Calculated properties

Q: What does rev-vdW-DF2 with HSE06 band edges give for Cr$_{i}$ in YAG (Al$_5$O$_{12}$Y$_3$) (Ia$\bar{3}$d) (with the pure elements as reservoirs) (remark: a lower state may be missing; an unsure finite-size correction; not checked against measurements)?
A: The formation energy with Fermi level in mid gap is 3.78 eV and the most stable charge with Fermi level in mid gap is 3 e.